monolayer WS2 on a polar monolayer of CuInP2S6, 2×2 on 1×1 cells, the polar layer strained to fit, as the polar layer's dipole switches from away from WS2 to toward it
functional: HSE06 on r²SCAN+rVV10 geometries
remark: not checked against measurements
shift of the WS₂ conduction band minimum relative to that of the polar layer: -0.539 eV
change in the site-averaged electrostatic potential difference (WS₂ minus polar layer): 0.504 V